Computed values

According to r2SCAN, manganese substituting for boron in hafnium diboride (HfB₂) (space group P6/mmm, no. 191) (remark: not checked against measurements; may not be converged with the cell's size) has a dissolution energy of Mn with elemental bulk Mn and B as reference states of 5.13 eV.
At the optB86b-vdW on r2SCAN geometries level, scandium substituting for titanium in titanium monosilicide (TiSi) (space group Pnma, no. 62) (rich limits set by the pure elements or spontaneous vacancies, ignoring other compounds) (remark: not checked against measurements) shows a defect formation energy of dissolved Sc, Ti-rich chemical potentials, bulk Sc reference of 0.13 eV and a defect formation energy of dissolved Sc, Si-rich chemical potentials, bulk Sc reference of -1.42 eV.
At the r2SCAN level, niobium substituting for molybdenum in molybdenum mononitride (MoN) (space group Pnma, no. 62) (remark: not checked against measurements; the perfect host can distort, which makes this less sure) shows a dissolution energy of Nb with elemental bulk Nb and Mo as reference states of -1.25 eV.
According to r2SCAN+rVV10 on rescaled r2SCAN geometries, nitrogen trapped by the oxygen vacancy in ruthenium(IV) oxide (RuO₂) (space group P4₂/mnm, no. 136) (N next to 3 Ru, including the vacancy's formation, N taken from NH3 with release of H2, removed O referred to the pure element) (remark: not checked against measurements; run without spin, though r2SCAN would give the crystal moments) has a solution energy without ZPE correction of 3.46 eV and an energy of dissolution (r2SCAN ZPVE included) of 3.04 eV.
At the PBEsol on r2SCAN geometries level, an extra Sn atom in organosilicate glass (SiCOH) with one methyl group to each Si (charge 0, mean over cells' lowest sites) (remark: not checked against measurements; the glass is a bond-switching model) shows a solution energy with respect to elemental bulk Sn of 2.31 eV and a formation energy with μ_Sn set to the energy of an isolated Sn atom of -1.25 eV.
At the r2SCAN level, tin substituting for boron in titanium diboride (TiB₂) (space group P6/mmm, no. 191) (remark: not checked against measurements; may not be converged with the cell's size) shows a dissolution energy of Sn with elemental bulk Sn and B as reference states of 8.98 eV.
At the r2SCAN level, germanium substituting for molybdenum in dimolybdenum nitride (Mo₂N) (space group I4₁/amd, no. 141) (remark: not checked against measurements; the host's order may not be its lowest; the perfect host can distort, which makes this less sure; the ideal crystal is unstable in this method; may not be converged with the cell's size) shows a dissolution energy of Ge with elemental bulk Ge and Mo as reference states of 1.39 eV.
According to RPBE on r2SCAN geometries, Au on Si's site in IrSi (space group Pnma) (rich limits set by the pure elements or spontaneous vacancies, ignoring other compounds) (remark: not checked against measurements) has a defect formation energy of dissolved Au, Ir-rich chemical potentials, bulk Au reference of 1.89 eV and a defect formation energy of dissolved Au, Si-rich chemical potentials, bulk Au reference of 3.22 eV.
At the r2SCAN on r2SCAN+rVV10 geometries level, one triplet O2 molecule in amorphous GeSe2 (at one cell's lowest site, centred 3.32 Å from the nearest atom of the undisturbed glass, closest contact O to Ge 3.33 Å) (remark: not checked against measurements; a learned potential made the glass; the search can miss sites where the gas takes an electron or reacts) shows a solution energy E_sol (gas-phase reference, negative = bound) of -0.03 eV.
At the r2SCAN+rVV10 level, one N2 molecule in InGaZnO₄ glass (at one cell's lowest site, centred 2.06 Å from the nearest atom of the undisturbed glass, closest contact N to Zn 2.29 Å) (remark: not checked against measurements; a learned potential made the glass; bonds of the glass change) shows a solution energy E_sol (gas-phase reference, negative = bound) of 1.50 eV and a zero-point energy correction to the solution energy of 0.06 eV.
At the optB86b-vdW on r2SCAN geometries level, niobium substituting for rhodium in rhodium aluminide (RhAl) (space group Pm3̄m, no. 221) (rich limits set by the pure elements or spontaneous vacancies, ignoring other compounds) (remark: not checked against measurements) shows a defect formation energy of dissolved Nb, Rh-rich chemical potentials, bulk Nb reference of 2.70 eV and a defect formation energy of dissolved Nb, Al-rich chemical potentials, bulk Nb reference of 0.97 eV.
According to RPBE on r2SCAN geometries, Ru on Ti's site in Ti (space group P63/mmc) (remark: not checked against measurements) has a Ru defect formation energy (reference: elemental bulk Ru) of -0.39 eV.
According to r2SCAN, germanium substituting for aluminum in platinum dialuminide (PtAl₂) (space group Fm3̄m, no. 225) (rich limits set by the pure elements or spontaneous vacancies, ignoring other compounds) (remark: not checked against measurements) has a defect formation energy of dissolved Ge, Pt-rich chemical potentials, bulk Ge reference of -0.65 eV and a defect formation energy of dissolved Ge, Al-rich chemical potentials, bulk Ge reference of 0.80 eV.
At the optB86b-vdW on r2SCAN geometries level, Mn on C's site in W2C (space group P-31m) (the lowest of the inequivalent sites) (remark: not checked against measurements) shows a defect formation energy of dissolved Mn, carbon chemical potential from diamond, Mn from its bulk of 3.46 eV.
According to r2SCAN, interstitial Br in WN (space group Pm-3m) (most stable site, Br takes a site of N and pushes that atom out, Br next to 3 W and 7 N, host N/W displaced off the lattice sites, Br taken from HBr with release of H2) (remark: not checked against measurements; the lowest interstitial has a host atom off its site, which may take a high barrier to reach; in the undisturbed crystal it would dissolve less, bind to vacancies much more strongly and perhaps move faster; the small cell strains the interstitial, raising its energy) has a solution energy without ZPE correction of 5.83 eV and an E_sol (with ZPE) of 5.84 eV.
According to r2SCAN, an extra Y atom in silicon-rich hydrogenated amorphous silicon nitride (SiN:H) with 13% H (charge +1, Fermi level at mid-gap, mean over cells' lowest sites) (remark: not checked against measurements; the glass is a bond-switching model) has a solution energy with respect to elemental bulk Y of -1.31 eV and a formation energy with μ_Y set to the energy of an isolated Y atom of -5.42 eV.
According to r2SCAN+rVV10, one N2 molecule in amorphous SiOₓ with x = 1.75 (modelled as Si40O70) (at one cell's lowest site, centred 3.4 Å from the nearest atom of the undisturbed glass, closest contact N to O 3.31 Å) (remark: not checked against measurements; the glass is a bond-switching model) has a solution energy E_sol (gas-phase reference, negative = bound) of -0.31 eV and a zero-point energy correction to the solution energy of 0.01 eV.
At the r2SCAN level, iridium substituting for niobium in diniobium nitride (Nb₂N) (space group P3̄1m, no. 162) (remark: not checked against measurements) shows a dissolution energy of Ir with elemental bulk Ir and Nb as reference states of 2.70 eV.
At the r2SCAN on r2SCAN+rVV10 geometries level, one Kr atom in amorphous Y2Si2O7 (at one cell's lowest site, centred 2.58 Å from the nearest atom of the undisturbed glass, closest contact Kr to O 2.79 Å) (remark: not checked against measurements; a learned potential made the glass) shows a solution energy E_sol (gas-phase reference, negative = bound) of 0.95 eV.
At the RPBE on rescaled r2SCAN geometries level, an interstitial bromine atom in Al3 Ru2 (space group I4/mmm, no. 139) (most stable site, Br next to 2 Al and 4 Ru, host Al displaced off the lattice sites, Br taken from Br2 gas) (remark: not checked against measurements; the small cell strains the interstitial, raising its energy) shows a solution energy without ZPE correction of 6.19 eV and an energy of dissolution (r2SCAN ZPVE included) of 6.23 eV.
According to RPBE on r2SCAN geometries, an interstitial niobium atom in dititanium nitride (Ti₂N) (space group P4₂/mnm, no. 136) (remark: not checked against measurements; it pushes an atom of Ti off its site) has a Nb defect formation energy (reference: elemental bulk Nb) of 5.56 eV.
According to r2SCAN+rVV10 on r2SCAN geometries, an added Ni atom in a-Zn₂SiO₄ (charge +3, Fermi level at mid-gap, mean over cells' lowest sites) (remark: not checked against measurements; a learned potential made the glass) has a solution energy with respect to elemental bulk Ni of 1.21 eV and a formation energy with μ_Ni set to the energy of an isolated Ni atom of -3.64 eV.
At the r2SCAN+rVV10 on rescaled r2SCAN geometries level, chlorine trapped by the nitrogen vacancy in C1 N1 Ti2 (space group I4₁/amd, no. 141) (Cl next to 6 Ti and 8 C and 4 N, including the vacancy's formation, Cl taken from Cl2 gas, removed N referred to the pure element) (remark: not checked against measurements) shows a solution energy without ZPE correction of 3.43 eV and an energy of dissolution (r2SCAN ZPVE included) of 3.48 eV.
At the r2SCAN level, rhenium substituting for iridium in iridium dioxide (IrO₂) (space group P4₂/mnm, no. 136) (rich limits set by the pure elements or spontaneous vacancies, ignoring other compounds) (remark: not checked against measurements) shows a defect formation energy of dissolved Re, Ir-rich chemical potentials, bulk Re reference of -1.98 eV and a defect formation energy of dissolved Re, O-rich chemical potentials, bulk Re reference of -4.83 eV.